Simulation summary

According to WC, Pb3SrO4 (Pm-3m) (remark: doubtful: it includes the strain energy of another functional's geometry) has a SrO–PbO mixing energy (Fm-3m endmembers as reference) of -31.96 meV atom⁻¹. At the HSE level, the (110) surface of YRuRhSn (F-43m) (9.2 Å film) shows a calculated E_gap of 0.00 eV. At the PBEsol+DMFT level, N_{S} in Ni3MnS4 (P-43m) (1-in-16 replacement) shows a largest lasting magnetic moment of any d shell in the paramagnetic regime of 0.174 Bohr magnetons and a largest instantaneous d-shell moment m_inst of 2.008 Bohr magnetons. At the r²SCAN+D3(BJ) level, a sheet of V2Te3 (C2/m) (2 layers) shows an average nearest-neighbour interatomic distance of 2.661 Å, an out-of-plane distance between the outermost atoms of 11.92 Å and a mean interlayer spacing ⟨d⟩ of 7.293 Å. At the r²SCAN+rVV10 level, a 2D form of CoTeI (Pmmn) (2-layer stack) shows an average nearest-neighbour interatomic distance of 2.549 Å, an out-of-plane distance between the outermost atoms of 14.20 Å and a mean interlayer spacing ⟨d⟩ of 8.347 Å. At the EAM (force field) level, Fe3Ta2Zr (P4/mmm) shows a frequency of the lowest Γ-point optical mode (negative values denote imaginary frequencies) of 81.50 1/cm. According to r²SCAN, Hg_{Ga} in Ga2ZnSc3 (P4/mmm) (1-in-8 replacement) has a unit cell dimension a of 3.329 Å, a c-axis length of 10.19 Å, an average distance from the impurity site to the 8 nearest atoms of 2.960 Å and a ΔV_atom/V_atom of 1.466 %. At the vdW-DF-cx level, the (110) face of Cr3W2V (P4/mmm) (8.4 Å thin film) (remark: doubtful: it includes the strain energy of another functional's geometry) shows a γ_surf of 3.74 J m-2. At the GFN1-xTB (tight binding) level, Al4GaNAs4 (Cm) shows a bulk modulus B_0 of 68 GPa. At the LDA level, Pt_{Pd} (next to 7 Au and 3 Pd) in Au7Pd5Ba (Imm2) (20% Pt-doped) shows a density of states within about 0.4 eV of the Fermi energy of 0.512 states/eV per atom. According to WC, Zn substituting for Al in B2 NiAl (Pm-3m) (25% Zn) has a density of states within about 0.4 eV of the Fermi energy of 0.495 states/eV per atom. According to LDA, the (10-10) face of Sn3CuAuCo (P-3m1) (3.5 Å thin film) has a workfunction of 4.66 eV. According to r²SCAN+rVV10, the (010) face of ordered Si0.5Ge0.5O2 (Cmmm) (12.3 Å thin film) has a calculated E_gap of 2.89 eV. According to LDA, the (10-10) face of Zn6La2Ge3 (P-62m) (13.2 Å thin film) has a density of states within about 0.2 eV of the Fermi energy of 0.360 states/eV per atom. According to r²SCAN, C_{i}[0] in Al12Ru (Im-3) (calculated in a cell of 26 atoms) has a density of states within about 0.4 eV of the Fermi energy of 0.301 states/eV per atom. According to HSE, a (101) film of ZrTiAg (about 10 Å thick, with Zn for the outermost Ag) has a calculated E_gap of 0.00 eV. At the r²SCAN level, the (100) surface of ScBiO3 (Pnma) (8.8 Å film) shows a conduction band minimum below the vacuum level of 3.16 eV. At the HSE level, CoIn4 (Pm-3m) shows a bulk modulus B_0 of 61 GPa. According to HSE, Zn_{Pd} in PdHf2Sb3 (P-4m2) (1-in-4 replacement) (remark: doubtful: it includes the strain energy of another functional's geometry) has an energy of substitution of 0.60 eV. According to r²SCAN-L, AgMg2Ca3 (C2/m) has a density of states within about 0.4 eV of the Fermi energy of 0.779 states/eV per atom. According to r²SCAN, VPbAsO6 (P312) has a formation enthalpy of -1.80 eV atom⁻¹. At the HISS level, the (001) face of GaAuBa (P213) (10.4 Å thin film) shows a density of states within about 0.2 eV of the Fermi energy of 0.407 states/eV per atom. According to HISS, Hf3VC4 (Pm-3m) has a density of states within about 0.4 eV of the Fermi energy of 0.218 states/eV per atom. At the HSE level, the (11-20) face of InZnPS (R3m) (8.0 Å thin film) shows a calculated E_gap of 2.58 eV. At the GGA-PBEsol level, Ni2PtCo3Fe4 (Amm2) shows a density of states within about 0.2 eV of the Fermi energy of 1.034 states/eV per atom, a spin polarisation in the vicinity of the Fermi level of -35.36 %, a G_Hill of 92.68 GPa, a modulus of elasticity (Hill average) of 241.6 GPa, a highest spin moment of any atom of 2.712 Bohr magnetons and a VRH Poisson's ratio of 0.303. According to GGA-PBEsol, MoZrGe (Pnma) has a density of states within about 0.4 eV of the Fermi energy of 0.482 states/eV per atom. According to r²SCAN, VSb3Se8 (R-3m) (remark: doubtful: it includes the strain energy of another functional's geometry) has a formation enthalpy of -0.38 eV atom⁻¹. At the r²SCAN+SOC level, Ta substituting for Nb (site 3 of 3) in Nb3WV2C6 (Pm) (1 in 6) shows an energy of substitution of -0.11 eV. At the rVV10 level, RuMnSe2 (P-4m2) shows an atomic volume of 20.7 A^3/atom. At the HSE level, Pb substituting for Tl in Na2AgTlCl6 (R3) (1 in 4) (remark: doubtful) shows a net spin magnetisation per cell of 1 Bohr magnetons. At the HSE level, BeZn2TeSe2 (Cm) shows a formation enthalpy of -0.73 eV atom⁻¹. According to GGA-PBEsol, V_{Si}[0] in Pd2CaGeSi (P4/nmm) (calculated in a cell of 40 atoms) has a density of states within about 0.4 eV of the Fermi energy of 0.477 states/eV per atom.